Simulation summary

r2SCAN with HSE06 band edges gives C on O's site in ZnAlON (space group Pmc21) an unpaired electron number in the q = +1 state of 3, an unpaired electron number in the q = 0 state of 2, an unpaired electron number in the q = -1 state of 1 and an unpaired electron number in the q = -2 state of 0.00.